Simulation summary

finite-field PBEsol run on Ge(100)-(2×1) with coadsorbed SH and H (one pair per dimer, all SH along one edge of the dimer row), those unreacted Ge-H bonds that were held in place (4 per cell) around the step S-H* + Hf(NMe2)4 → S-Hf(NMe2)3* + HNMe2, 1.3 nm² cell (remark: not checked against measurements; the product may have lower forms; each bond is taken as a local mode) finished: total infrared stretching intensity after the reaction step, polarised perpendicular to the surface = 29 km/mol
finite-field PBEsol run on hydroxylated (101) face of α-cristobalite SiO2 with 4.9 OH nm⁻² present as single silanols, those unreacted O-H bonds that were held in place (1 per cell) around the step O-MoOCl3* + H → O-MoOCl2* + HCl (earlier: MoOCl4 binds at O-H and loses Cl as HCl), 1.6 nm² cell (remark: not checked against measurements; each bond is taken as a local mode) finished: total integrated IR intensity of their stretching bands before the step (out-of-plane polarization) = 8 km/mol
finite-field PBEsol run on β-Si3N4(0001) with 6.0 NH2 and 6.0 NH per nm², those unreacted N-H bonds that were held in place (23 per cell) around the step N-Hf(NH2)(NEtMe)2* + NH3 → N-Hf(NH2)2(NEtMe)* + HNEtMe (earlier: Hf(NEtMe)4 binds at N-H and loses NEtMe as HNEtMe, then NH3 replaces the grafted group's NEtMe with NH2, releasing HNEtMe), 1.5 nm² cell (remark: not checked against measurements; each bond is taken as a local mode) finished: total integrated IR intensity of their stretching bands before the step (out-of-plane polarization) = 296 km/mol
finite-field PBEsol run on Si(100)-(2×1) with coadsorbed OH and H (one pair per dimer, all OH along one edge of the dimer row), those unreacted O-H bonds that were held in place (1 per cell) around the step O-H* + O-MoO2Cl* → (O)2MoO2* + HCl (earlier: MoO2Cl2 binds at O-H and loses Cl as HCl), 1.2 nm² cell (remark: not checked against measurements; another conformer than in r2SCAN+rVV10; the product may have lower forms; each bond is taken as a local mode) finished: total infrared stretching intensity after the reaction step, polarised perpendicular to the surface = 9 km/mol
finite-field PBEsol run on hydroxylated monoclinic ZrO2(001), with 7.5 bridging OH per nm², those unreacted O-H bonds that were held in place (4 per cell) around the step O-H* + SiMe3(NMe2) → O-SiMe3* + HNMe2, 1.1 nm² cell (remark: not checked against measurements; the product may have lower forms; each bond is taken as a local mode) finished: total infrared stretching intensity after the reaction step, polarised perpendicular to the surface = 19 km/mol
finite-field PBEsol run on MgO(111) bearing 13.1 bridging OH per nm², those unreacted O-H bonds that were held in place (6 per cell) around the step O-H* + HfCl4 → O-HfCl3* + HCl, 0.9 nm² cell (remark: not checked against measurements; each bond is taken as a local mode) finished: total integrated IR intensity of their stretching bands before the step (out-of-plane polarization) = 14 km/mol
finite-field PBEsol run on amorphous InGaZnO4 with 6.9 OH per nm², those unreacted O-H bonds that were held in place (3 per cell) around the step O-ZrCl3* + H2O → O-ZrCl2(OH)* + HCl (earlier: ZrCl4 binds at O-H and loses Cl as HCl), 1.2 nm² cell (remark: not checked against measurements; one small patch, and a learned potential made the glass; other bonds also changed, which the equation doesn't show; each bond is taken as a local mode) finished: total integrated IR intensity of their stretching bands before the step (out-of-plane polarization) = 61 km/mol
finite-field PBEsol run on Si0.5Ge0.5(100)-(2×1), with one H on each dimer atom, those unreacted Si-H bonds that were held in place (3 per cell) around the step Si-H* + HfCl4 → Si-HfCl3* + HCl, 1.2 nm² cell (remark: not checked against measurements; one random arrangement of the alloy; each bond is taken as a local mode) finished: total integrated IR intensity of their stretching bands before the step (out-of-plane polarization) = 39 km/mol
finite-field PBEsol run on aminated m-HfO2(001) (bridging NH2: 3.8 nm⁻², bridging OH: 3.8 nm⁻²), those unreacted N-H bonds that were held in place (4 per cell) around the step N-H* + MoO2Cl2 → N-MoO2Cl* + HCl, 1.1 nm² cell (remark: not checked against measurements; the product may have lower forms; each bond is taken as a local mode) finished: total infrared stretching intensity after the reaction step, polarised perpendicular to the surface = 11 km/mol